Within r²SCAN+U, NaFe(SeO₄)₂ [C2/m, No. 12] (T = 300 K) is found to have a lattice thermal conductivity of 1.9 W/(m K), an isotopically pure lattice thermal conductivity of 1.9 W/(m K), a lattice thermal conductivity in 100 nm grains of 1.7 W/(m K), a lattice thermal diffusivity of 0.85 mm²/s, an isochoric heat capacity of 2.29 MJ/(m³ K) and a heat capacity weighted anharmonic linewidth percent of frequency of 4.7.